* gaseous GaMe(AsH3), name: (arsine)(methyl)gallium: ωB97X-D3(BJ) Hirshfeld charge on the Ga atom 0.14 e, Hirshfeld charge on the methyl ligand -0.26 e, Hirshfeld charge on the arsine ligand 0.12 e
* gaseous GaMe2Cl, name: chlorodimethylgallium: ωB97X-D3(BJ) Hirshfeld charge on the Ga atom 0.53 e, Hirshfeld charge on each methyl ligand -0.13 e, Hirshfeld charge on the Cl atom -0.27 e
* gaseous Ga(OiPr), name: isopropoxogallium: ωB97X-D3(BJ) Hirshfeld charge on the Ga atom 0.28 e, Hirshfeld charge on the isopropoxo ligand -0.28 e
* gaseous GaMe(OH)2⁺, doublet, cation of: dihydroxo(methyl)gallium: ωB97X-D3(BJ) Hirshfeld charge on the Ga atom 0.86 e, Hirshfeld charge on the methyl ligand 0.34 e, Hirshfeld charge on each hydroxo ligand -0.10 e, Hirshfeld spin population on the Ga atom 0.18, Hirshfeld spin population on the methyl ligand 0.73, Hirshfeld spin population on each hydroxo ligand 0.05
* gaseous GaEtCl2, name: dichloro(ethyl)gallium: ωB97X-D3(BJ) Hirshfeld charge on the Ga atom 0.52 e, Hirshfeld charge on the ethyl ligand -0.08 e, Hirshfeld charge on each Cl atom -0.22 e
* gaseous GaF3(PMe3)⁻, doublet, in loosely held pieces, anion of: trifluoro(trimethylphosphine)gallium: ωB97X-D3(BJ) Hirshfeld charge on the Ga atom 0.26 e, Hirshfeld charge on each F atom -0.39 e, Hirshfeld spin population on the Ga atom 0.79, Hirshfeld spin population on each F atom 0.07
* gaseous GaMe(hfac)⁺, singlet, cation of: (hexafluoroacetylacetonato)(methyl)gallium: ωB97X-D3(BJ) Hirshfeld charge on the Ga atom 0.80 e, Hirshfeld charge on the methyl ligand 0.08 e, Hirshfeld charge on the hexafluoroacetylacetonato ligand 0.13 e
* gaseous GaI⁺, doublet, cation of: gallium monoiodide: ωB97X-D3(BJ) (remark: the ion may have a lower form) Hirshfeld charge on the Ga atom 0.76 e, Hirshfeld charge on the I atom 0.24 e, Hirshfeld spin population on the Ga atom 0.58, Hirshfeld spin population on the I atom 0.42
* gaseous GaH(OiPr), name: hydrido(isopropoxo)gallium: ωB97X-D3(BJ) Hirshfeld charge on the Ga atom 0.34 e, Hirshfeld charge on the lone H on the central Ga -0.11 e, Hirshfeld charge on the isopropoxo ligand -0.23 e, Hirshfeld spin population on the Ga atom 0.70, Hirshfeld spin population on the lone H on the central Ga 0.16, Hirshfeld spin population on the isopropoxo ligand 0.14
* gaseous GaMe(NiPr2), name: (diisopropylamido)(methyl)gallium: ωB97X-D3(BJ) Hirshfeld charge on the Ga atom 0.31 e, Hirshfeld charge on the methyl ligand -0.14 e, Hirshfeld charge on the diisopropylamido ligand -0.16 e, Hirshfeld spin population on the Ga atom 0.74, Hirshfeld spin population on the methyl ligand 0.16, Hirshfeld spin population on the diisopropylamido ligand 0.10
* gaseous Ga(OH2)⁺, singlet, cation of: aquagallium: ωB97X-D3(BJ) Hirshfeld charge on the Ga atom 0.73 e, Hirshfeld charge on the aqua ligand 0.27 e
* gaseous GaMe2Et, name: ethyldimethylgallium: ωB97X-D3(BJ) Hirshfeld charge on the Ga atom 0.52 e, Hirshfeld charge on each methyl ligand -0.17 e, Hirshfeld charge on the ethyl ligand -0.16 e
* gaseous GaF(OH)⁺, singlet, cation of: fluoro(hydroxo)gallium: ωB97X-D3(BJ) Hirshfeld charge on the Ga atom 1.18 e, Hirshfeld charge on the F atom -0.16 e, Hirshfeld charge on the hydroxo ligand -0.02 e
* gaseous GaMe3(NHMe2), name: (dimethylamine)trimethylgallium: ωB97X-D3(BJ) Hirshfeld charge on the Ga atom 0.38 e, Hirshfeld charge on each methyl ligand -0.22 e, Hirshfeld charge on the dimethylamine ligand 0.29 e
* gaseous Ga(NH3), name: amminegallium: ωB97X-D3(BJ) Hirshfeld charge on the Ga atom -0.18 e, Hirshfeld charge on the ammine ligand 0.18 e, Hirshfeld spin population on the Ga atom 0.95, Hirshfeld spin population on the ammine ligand 0.05
* gaseous GaMe(OSiH3)⁻, singlet, anion of: methyl(siloxo)gallium: ωB97X-D3(BJ) Hirshfeld charge on the Ga atom -0.05 e, Hirshfeld charge on the methyl ligand -0.37 e, Hirshfeld charge on the siloxo ligand -0.57 e
* gaseous GaPhCl2⁺, doublet, cation of: dichloro(phenyl)gallium: ωB97X-D3(BJ) Hirshfeld charge on the Ga atom 0.55 e, Hirshfeld charge on the phenyl ligand 0.74 e, Hirshfeld charge on each Cl atom -0.14 e, Hirshfeld spin population on the Ga atom 0.00, Hirshfeld spin population on the phenyl ligand 1, Hirshfeld spin population on each Cl atom 0.00
* gaseous GaCl2I, name: dichloroiodogallium: ωB97X-D3(BJ) Hirshfeld charge on the Ga atom 0.45 e, Hirshfeld charge on each Cl atom -0.19 e, Hirshfeld charge on the I atom -0.08 e
* gaseous Ga(OH)3, name: trihydroxogallium: ωB97X-D3(BJ) Hirshfeld charge on the Ga atom 0.69 e, Hirshfeld charge on each hydroxo ligand -0.23 e
* gaseous GaH2(NMe2)⁻, doublet, anion of: (dimethylamido)dihydridogallium: ωB97X-D3(BJ) (remark: the ion is at best metastable) Hirshfeld charge on the Ga atom -0.11 e, Hirshfeld charge on each lone H on the central Ga -0.21 e, Hirshfeld charge on the dimethylamido ligand -0.47 e, Hirshfeld spin population on the Ga atom 0.75, Hirshfeld spin population on each lone H on the central Ga 0.06, Hirshfeld spin population on the dimethylamido ligand 0.14
* gaseous Ga(NEt2)3⁺, doublet, cation of: tris(diethylamido)gallium: ωB97X-D3(BJ) Hirshfeld charge on the Ga atom 0.56 e, least positive Hirshfeld charge on one diethylamido ligand -0.03 e, most positive Hirshfeld charge on one diethylamido ligand 0.49 e, Hirshfeld spin population on the Ga atom 0.02, lowest Hirshfeld spin population on one diethylamido ligand 0.01, highest Hirshfeld spin population on one diethylamido ligand 0.95
* gaseous Ga(NEt2), name: (diethylamido)gallium: ωB97X-D3(BJ) Hirshfeld charge on the Ga atom 0.16 e, Hirshfeld charge on the diethylamido ligand -0.16 e
* gaseous GaCp⁺, doublet, cation of: (cyclopentadienyl)gallium: ωB97X-D3(BJ) Hirshfeld charge on the Ga atom 0.59 e, Hirshfeld charge on the cyclopentadienyl ligand 0.41 e, Hirshfeld spin population on the Ga atom 0.07, Hirshfeld spin population on the cyclopentadienyl ligand 0.93
* gaseous GaF2(NH2), name: amidodifluorogallium: ωB97X-D3(BJ) Hirshfeld charge on the Ga atom 0.72 e, Hirshfeld charge on each F atom -0.30 e, Hirshfeld charge on the amido ligand -0.11 e
* gaseous GaH2(AsH3)⁻, singlet, anion of: (arsine)dihydridogallium: ωB97X-D3(BJ) Hirshfeld charge on the Ga atom -0.41 e, Hirshfeld charge on each lone H on the central Ga -0.25 e, Hirshfeld charge on the arsine ligand -0.10 e
* gaseous GaCl3(thf), name: trichloro(tetrahydrofuran)gallium: ωB97X-D3(BJ) Hirshfeld charge on the Ga atom 0.42 e, least positive Hirshfeld charge on one Cl atom -0.25 e, most positive Hirshfeld charge on one Cl atom -0.24 e, Hirshfeld charge on the tetrahydrofuran ligand 0.30 e
* gaseous GaMe(AsH3)⁻, doublet, anion of: (arsine)(methyl)gallium: ωB97X-D3(BJ) (remark: more diffuse functions might bind the anion more; the ion is at best metastable) Hirshfeld charge on the Ga atom -0.41 e, Hirshfeld charge on the methyl ligand -0.40 e, Hirshfeld charge on the arsine ligand -0.20 e, Hirshfeld spin population on the Ga atom 0.62, Hirshfeld spin population on the methyl ligand 0.07, Hirshfeld spin population on the arsine ligand 0.32
* gaseous GaCl2(NEtMe), name: dichloro(ethylmethylamido)gallium: ωB97X-D3(BJ) Hirshfeld charge on the Ga atom 0.52 e, Hirshfeld charge on each Cl atom -0.21 e, Hirshfeld charge on the ethylmethylamido ligand -0.11 e
* gaseous GaMe2(NHtBu)⁻, doublet, anion of: (tert-butylamido)dimethylgallium: ωB97X-D3(BJ) (remark: the ion is at best metastable) Hirshfeld charge on the Ga atom 0.09 e, Hirshfeld charge on each methyl ligand -0.33 e, Hirshfeld charge on the tert-butylamido ligand -0.43 e, Hirshfeld spin population on the Ga atom 0.66, Hirshfeld spin population on each methyl ligand 0.09, Hirshfeld spin population on the tert-butylamido ligand 0.14
* gaseous GaCl3(SMe2), name: trichloro(dimethyl sulfide)gallium: ωB97X-D3(BJ) Hirshfeld charge on the Ga atom 0.36 e, Hirshfeld charge on each Cl atom -0.24 e, Hirshfeld charge on the dimethyl sulfide ligand 0.36 e
* gaseous GaCpCl2⁺, doublet, rearranged, cation of: dichloro(cyclopentadienyl)gallium: ωB97X-D3(BJ) Hirshfeld charge on the Ga atom 0.57 e, Hirshfeld charge on each Cl atom -0.12 e, Hirshfeld spin population on the Ga atom 0.02, Hirshfeld spin population on each Cl atom 0.01
* gaseous GaBr3(CO), name: tribromo(carbonyl)gallium: ωB97X-D3(BJ) Hirshfeld charge on the Ga atom 0.36 e, Hirshfeld charge on each Br atom -0.18 e, Hirshfeld charge on the carbonyl ligand 0.17 e